Simulation summary

hybrid DFT (HSE06) gives monoclinic Rb6SeBr2Cl2 (C2/m) a theoretical Eg^dir of 2.46 eV and a theoretical band gap in the presence of spin-orbit coupling of 2.39 eV. r²SCAN+rVV10 predicts that tetragonal Zn4MnTe5 (I-4) has a theoretical Eg^dir of 2.01 eV and a theoretical band gap in the presence of spin-orbit coupling of 1.66 eV. hybrid DFT (HSE06) predicts that trigonal LiMgInCl6 (P-31c) has a theoretical Eg^dir of 5.02 eV and a theoretical band gap in the presence of spin-orbit coupling of 5.01 eV. hybrid DFT (HSE06) predicts that monoclinic RbThSe2Cl (P2_1/m) has a theoretical Eg^dir of 3.26 eV, a theoretical band gap in the presence of spin-orbit coupling of 3.17 eV and a theoretical lowest direct bandgap including spin-orbit interaction of 3.17 eV.